1. chalcopyrite LiInSe$_2$, gap: G0W0, wavelength: 589, thickness: 500: r2SCAN with independent particles and G0W0's gap, at 589 nm refractive index at 589 nm, if that lies below the direct gap 2.36, birefringence at 589 nm, if that lies below the direct gap 0.010
2. Cs$_5$GeO$_3$(NH)(NH$_2$) (space group #1), gap: HSE06, wavelength: 589, thickness: 500: r2SCAN with independent particles and HSE06's gap, at 589 nm refractive index at 589 nm, if that lies below the direct gap 1.82, birefringence at 589 nm, if that lies below the direct gap 0.048